| Crystal | Space group | System | experimental value | Method | Remark | Result |
|---|---|---|---|---|---|---|
| tantalum disilicide (TaSi2) | P6_222 | Mo_Si center, element-rich limits at μi = μi(pure element) or where a vacancy formation energy reaches zero, other compounds neglected | - | r²SCAN | not checked against measurements | heat of solution of bulk molybdenum at the Ta-rich limit 1.66 eV; heat of solution of bulk molybdenum at the Si-rich limit 2.35 eV |
| diamond cubic Si | Fd-3m | interstitial Zr, charge 0, spin 1, about C3v symmetry, nucleus: Si with 4 Si at 2.35 to 2.36 Å, 5.96 Å from the atom with the most spin, mean of 6 alike | - | PBEsol on HSE06 geometries | the ground state is unsure; not fully relaxed | atomic spin population (Voronoi partitioning) 0.010 electrons |
| Cu3Pt | Pm-3m | J ∥ [001] on (110), single crystal, Fuchs-Sondheimer-type diffuse surfaces with p = 0 | - | r²SCAN + a Boltzmann size-effect model | not checked against measurements; its bulk resistivity comes from a calculation that missed its lab check | electrical resistivity as a 5 nm thin film at 295 K 10.1 μΩ-cm; electrical resistivity as a 10 nm thin film at 295 K 6.91 μΩ-cm; electrical resistivity as a 20 nm thin film at 295 K 5.10 μΩ-cm |
| S-substituted Ta(110) (one host atom replaced in the top layer) | - | optimized geometry has S off its nominal site | - | RPBE on rescaled rev-vdW-DF2 geometries | the same calculation in rev-vdW-DF2 missed its lab check on pure metals | E_sub (S from H2S(g) − H2(g), Ta to Ta(s)) -1.66 eV; segregation energy ΔE_seg referenced to a like site 4.6 Å beneath the surface (negative values favour this site) -2.34 eV |
| HfF4 bulk phase | C2/c | etch reaction HfF4(s) + 2 CH4(g) → HfF2(CH3)2(g) + 2 HF(g) | - | r²SCAN+rVV10 | - | overall ΔE per removed atom 7.43 eV |
| beta-silicon nitride | - | C_N–C_N complex, charge -1, spin 1/2, on the N site with 3 Si at a mean 1.73 Å and the N site with 3 Si at a mean 1.73 Å, about C3h symmetry | - | HSE | this charge is never the stable one | integrated spin density summed over all C sites 0.82 electrons; integrated spin density summed over all N sites 0.10 electrons; integrated spin density summed over all Si sites 0.08 electrons |
| Al4Li9 | C2/m | r²SCAN geometry, b < c < a setting | - | r²SCAN | - | Fermi velocity averaged over the Fermi surface 7.56 ×10⁵ m/s |
| the reaction WCp2* + O* → W(Cp)* + cyclo[CH(O)CHCHCHCH]* on W(110) | - | - | - | r²SCAN+rVV10//rev-vdW-DF2 | this method puts whole depositions too far uphill | reaction energy E_rxn, non-interacting separate adsorbates 1.66 eV |
| gas-phase ion-pair formation e⁻ + AlMe(OH) → Al(OH)⁺ + CH3⁻ + e⁻ | - | - | - | B2GP-PLYP-D3(BJ)//ωB97X-D3(BJ) | not checked against measurements | 0 K thermochemical limit for the reaction 10.30 eV |
| hafnium silicate (HfSiO4) | I4_1/amd | Si_Hf–F_O complex, charge state -1, C1 symmetry | - | HSE06 at r²SCAN's lattice | - | length of the defect's F-Si bond 1.610 Å |
| free pair of neutral nitrogen and strontium atoms | - | lowest state found, head-on (180° c.m. scattering), c.m. energies | - | scalar-relativistic ωB97M-V | not checked against measurements | minimum approach distance at an energy of 1 eV 1.586 Å; minimum approach distance at an energy of 3 eV 1.471 Å; minimum approach distance at an energy of 10 eV 1.272 Å; minimum approach distance at an energy of 30 eV 1.065 Å; minimum approach distance at an energy of 100 eV 0.837 Å; minimum approach distance at an energy of 300 eV 0.625 Å |
| scandium trialuminide (Al3Sc) | Pm-3m | Au_Al center | - | r²SCAN | not checked against measurements | solution energy of Au relative to bulk Au and bulk Al -0.73 eV |
| w-Al0.75Sc0.25N:Y with Y at 8.33% of cation sites | - | (0001) film, equibiaxial strain +3%, one SQS realization, cell contents Al32Sc12Y4N48 | - | DFT-LDA | the same calculation in r2SCAN+rVV10 missed its lab check | kt2 (electromechanical coupling) 39.0 % |
| Lu4PdGa12 | Im-3m | r2SCAN structure | - | r²SCAN with spin–orbit coupling | - | resistivity–mean free path product, constant-λ approximation 30.5 ×10⁻¹⁶ Ω m² |
| magnesium- and germanium-codoped wurtzite GaN, with 16.7% and 16.7% of cation sites occupied, respectively | - | relaxed lattice parameters and positions (zero stress), one Ga32Mg8Ge8N48 SQS, no configurational averaging | - | r²SCAN+rVV10 | - | ECN of Ga 3.9; mean bond distance of Ga to its bonded neighbours 1.943 Å; ECN of Mg 3.9; mean bond distance of Mg to its bonded neighbours 2.038 Å; ECN of Ge 3.9; mean bond distance of Ge to its bonded neighbours 1.876 Å |
| molybdenum mononitride (MoN) | Pnma | - | MoN (phase not stated): formation enthalpy -70 kJ/mol | RPBE on r²SCAN geometries | - | formation energy -0.2 eV per atom |